Computed values

Cr2PdTe4 (I41/amd), substitutional Ni on the Cr site, on 1 of 8 sublattice sites by HSE06 hybrid DFT -> near-Fermi-level density of states (DOS, window half-width ≈ 0.4 eV) 0.340 states/eV per atom, DOS spin polarization near E_F -13.05 %, net magnetic moment of the simulation cell (spin only) 19.99 μ_B, largest local magnetic moment (spin contribution) 3.347 μ_B
Al2HfMg (P4/mmm), neutral vacancy on the Mg sublattice, 32-site supercell by DFT-LDA -> near-Fermi-level density of states (DOS, window half-width ≈ 0.4 eV) 0.344 states/eV per atom
NbHf4C5 (I4/m), substitutional W on the Nb site, on 1 of 4 sublattice sites by vdW-DF3-opt1 -> near-Fermi-level density of states (DOS, window half-width ≈ 0.4 eV) 0.240 states/eV per atom
NbYSi (P4/nmm), substitutional Ta on the Nb site, on 1 of 8 sublattice sites by HSE06 hybrid DFT -> near-Fermi-level density of states (DOS, window half-width ≈ 0.4 eV) 0.661 states/eV per atom
Ru2VNb (P4/mmm), neutral vacancy on the Nb sublattice, 32-site supercell by TM -> near-Fermi-level density of states (DOS, window half-width ≈ 0.4 eV) 0.943 states/eV per atom
MoV2Nb (P4/mmm), neutral antisite Nb on the Mo sublattice, 32-site supercell by GAM -> near-Fermi-level density of states (DOS, window half-width ≈ 0.4 eV) 1.365 states/eV per atom
Mn2Ti3Hf (P4/mmm) by DFT (PBEsol) -> near-Fermi-level density of states (DOS, window half-width ≈ 0.4 eV) 1.239 states/eV per atom
MnB (Cmcm), Fe substituting for Mn, 1 in 12 by DFT (PBEsol) -> near-Fermi-level density of states (DOS, window half-width ≈ 0.4 eV) 0.646 states/eV per atom, DOS spin polarization near E_F 16.36 %, net magnetic moment of the simulation cell (spin only) 19.27 μ_B, largest local magnetic moment (spin contribution) 1.656 μ_B
Cu3Au-type Cu3Pd, substitutional Ru on the Cu site, on 1 of 24 sublattice sites by rev-vdW-DF2 -> near-Fermi-level density of states (DOS, window half-width ≈ 0.4 eV) 0.459 states/eV per atom, DOS spin polarization near E_F -2.33 %, largest local magnetic moment (spin contribution) 0.561 μ_B
Ge (R-3m) by MN15-L (remark: doubtful: the k-mesh, or the interpolation on it, may be too coarse) -> near-Fermi-level density of states (DOS, window half-width ≈ 0.4 eV) 0.529 states/eV per atom
InIr2Mg (P4/mmm), neutral H at an interstitial site, 32-site supercell by HSE06 hybrid DFT -> near-Fermi-level density of states (DOS, window half-width ≈ 0.4 eV) 0.209 states/eV per atom
In5ZnCa (P4/mmm), substitutional Au on the Zn site, on 1 of 4 sublattice sites by r2SCAN meta-GGA -> near-Fermi-level density of states (DOS, window half-width ≈ 0.4 eV) 0.400 states/eV per atom
CrMnRuSb (F-43m), neutral Mn-on-Sb antisite, 32-atom cell by HSE06 hybrid DFT -> near-Fermi-level density of states (DOS, window half-width ≈ 0.4 eV) 0.230 states/eV per atom, DOS spin polarization near E_F 34.46 %, net magnetic moment of the simulation cell (spin only) 67.15 μ_B, largest local magnetic moment (spin contribution) 4.373 μ_B
Pd2PtBa (C2/m), neutral vacancy on the Pd sublattice, 36-site supercell by HSE06 hybrid DFT -> near-Fermi-level density of states (DOS, window half-width ≈ 0.4 eV) 0.427 states/eV per atom
Al3Cu2Sc (P6/mmm) by HSE06 hybrid DFT -> near-Fermi-level density of states (DOS, window half-width ≈ 0.4 eV) 0.201 states/eV per atom
L10 IrV (P4/mmm), substitutional Ni on the Ir site, on 1 of 16 sublattice sites by optB86b-vdW -> near-Fermi-level density of states (DOS, window half-width ≈ 0.4 eV) 1.058 states/eV per atom